Computed values

- NbPd2Al (space group P4/mmm, No. 123), Hg at the Al position, sublattice concentration 1/8: HSE06 hybrid DFT substitution energy E_sub 2.2 eV
- Cr2Hf2WC5 (space group R-3m), Mo substituting for W, 1 in 4: r2SCAN meta-GGA substitution energy E_sub -0.1 eV